Computed values

* Ni2HfGe2 (I4/mmm): HSE06 (remark: doubtful: it includes the strain energy of another functional's geometry) ΔE_f -0.54 eV/atom
* TiZnIn2 (P4/mmm, tetragonal): PBEsol elastic Debye temperature θ_D 335.9 K
* NaBaHgBi (F-43m, cubic), +0.5% biaxial strain in the (111) plane: LMBJ electron band mass 0.22 mₑ
* CoPtAl2 (R3, rhombohedral): SevenNet-l3i5 (machine-learned potential) shear modulus (VRH average) 57.89 GPa, polycrystalline Young's modulus (Hill) 156.3 GPa, max. Γ phonon freq. (computed cell) 372.5 1/cm, ΔE relative to the P21 configuration 8.880 meV per atom, Poisson's ratio ν_H in the Hill approximation 0.350, longitudinal wave speed c_L in a polycrystal 5.130 km/s
* 3R-niobium disulfide: HSE06+D3(BJ) density of states within about 0.2 eV of the Fermi energy 0.662 states/eV per atom, average Fermi velocity 3.166 10⁵ m/s
* Au2In4Sn (I4mm, tetragonal): r2SCAN average volume per atom 23.3 A^3/atom
* WPtS2Se2 (Pm): vdW-DF-cx density of states within about 0.2 eV of the Fermi energy 0.596 states/eV per atom
* K2Ti4O9 (C2/m), +1.2% uniaxial strain along [010]: PBEsol average volume per atom 13.2 A^3/atom
* FeCoPtNi (Pmmm, orthorhombic), +1% biaxial strain in the (001) plane, other dimensions held: PBEsol (remark: doubtful) average Fermi velocity 3.549 10⁵ m/s, strain energy per atom 3.662 meV per atom
* Ge4SiC (P3m1, trigonal), -3% biaxial strain in the (0001) plane: LDA computed VBM–CBM gap 0.00 eV
* SnCdTe2 (R3m, rhombohedral): LDA computed smallest direct gap 1.089 eV
* W2MnPtNi2 (P4mm), -1.6% biaxial strain in the (100) plane: r2SCAN density of states within about 0.4 eV of the Fermi energy 0.759 states/eV per atom, largest local magnetic moment (spin contribution) 3.333 μB
* Bi2Ge2O7 (Fd-3m): r2SCAN ΔE_f -1.58 eV/atom
* Co4Cu3 (I4/mmm, tetragonal), -3% uniaxial strain along [100]: PBEsol density of states within about 0.2 eV of the Fermi energy 1.020 states/eV per atom, spin polarization near the Fermi level -63.02 %, largest local magnetic moment (spin contribution) 1.516 μB, strain energy per atom 6.314 meV per atom, σ_uniaxial (tensile > 0) -6.117 GPa
* ordered Sc0.5Ga0.5YN2 (Cmmm, orthorhombic), on the lattice of ScIn2GaN4: HSE06 computed VBM–CBM gap 1.39 eV
* Gd6UO12 (R-3): HISS magnetic moment per atom 2.21 μB per atom
* Nb6MnIn (Pm-3): r2SCAN density of states within about 0.2 eV of the Fermi energy 0.623 states/eV per atom, shear modulus (VRH average) 73.40 GPa, polycrystalline Young's modulus (Hill) 194.2 GPa, stiffness matrix element C11 347.2 GPa, stiffness matrix element C12 100.7 GPa, stiffness matrix element C44 51.15 GPa
* Hf4TaC5 (I4/m, tetragonal): HSE06 (remark: doubtful: it includes the strain energy of another functional's geometry) ΔE_f -1.03 eV/atom
* ordered Ba0.75Sr0.25CuO2 (Cm, monoclinic): r2SCAN smallest first-neighbour distance of copper 1.864 Å
* HfSi3O8 (C2/m, monoclinic): PBEsol directionally averaged hole effective mass (harmonic mean) 1.525 mₑ
* In2BiS4 (Imma, orthorhombic), +1.5% uniaxial strain along [010]: r2SCAN (remark: doubtful: the average over energy may be far from the value at the Fermi level itself, and can even change the other way) density of states within about 0.4 eV of the Fermi energy 0.254 states/eV per atom
* Sn4Si9C (Cm), -0.8% uniaxial strain along [001]: PBEsol strain energy per atom 0.619 meV per atom, σ_uniaxial (tensile > 0) -1.148 GPa
* Fe3Cu (Pmm2): PBEsol density of states within about 0.4 eV of the Fermi energy 1.152 states/eV per atom, spin polarization near the Fermi level -13.60 %, largest local magnetic moment (spin contribution) 2.236 μB, magnetocrystalline anisotropy energy (positive for an easy axis) 0.156 meV per atom, uniaxial magnetocrystalline anisotropy constant K_u (positive for easy axis) 2.244 MJ/m³, orbital moment of the most magnetic element 0.056 μB
* Y3Zn4Al2 (C2/m, monoclinic): PET-OMat-S (machine-learned potential) compression modulus 70 GPa